First-principles data

With HSE06 on r2SCAN geometries, we obtain for α-Ga2O3 (R-3c) with Ce on 6.25% of the Ga sites (2.6×10²¹ cm⁻³) (periodic array of neutral dopants, at the undoped r2SCAN lattice, no spin-orbit coupling) (remark: not checked against measurements; the valence band edge is ill-defined) a ΔE$_{VBM}$ (doped − undoped, lowest sublevel, minority spin) of -0.092 eV, a spectral weight of the lowest-lying minority-spin level derived from the valence-band edge of 40 %, a shift of the second-lowest minority-spin VBM-derived level upon doping of -0.004 eV and a share of the valence-band-edge spectral weight in its second-lowest split component (minority spin) of 39 %. With HSE06 on r2SCAN geometries, we obtain for c-SrTiO$_{3}$:Sb (Pm-3m) with Sb_Ti on 6.25% of Ti sites, 1.0×10²¹ cm⁻³ (periodic charge-neutral doping, pristine r2SCAN lattice constants, SOC not included) (remark: not checked against measurements; forms that distort the whole host were lower) a doping-induced shift of the lowest sublevel of the split valence band edge of -0.213 eV, a spectral weight (SW) of the lowest of the levels split from the top of the valence band of 21 %, a doping-induced shift of the second-lowest sublevel of the split valence band edge of -0.052 eV and a spectral weight of the second-lowest sublevel of the split valence band edge of 78 %. With TASK on r2SCAN geometries, we obtain for MgZnO$_{2}$(Pmc21):Hf_Mg 12.5%, 2.6×10²¹ cm⁻³ (ordered alloy, periodic neutral dopants, undoped r2SCAN lattice, site symmetry m, no SOC) (remark: not checked against measurements; the host is distorted throughout the cell) a doping-induced shift of the lowest sublevel of the split valence band edge of -0.463 eV, a spectral weight (SW) of the lowest of the levels split from the top of the valence band of 30 %, a doping-induced shift of the second-lowest sublevel of the split valence band edge of -0.025 eV and a spectral weight of the second-lowest sublevel of the split valence band edge of 43 %. Calculations on substitutionally Cl-doped w-CdSe (P6₃mc), Cl_Se at 1.39% site fraction of the Se sublattice, 2.4×10²⁰ cm⁻³ (periodic dopant array, charge state q = 0, cell fixed to the undoped r2SCAN+rVV10 lattice, no SOC) with TASK on r2SCAN geometries (remark: not checked against measurements) yield a doping-induced shift of the lowest sublevel of the split valence band edge of -0.264 eV, a spectral weight (SW) of the lowest of the levels split from the top of the valence band of 8 %, a doping-induced shift of the second-lowest sublevel of the split valence band edge of -0.002 eV and a spectral weight of the second-lowest sublevel of the split valence band edge of 90 %.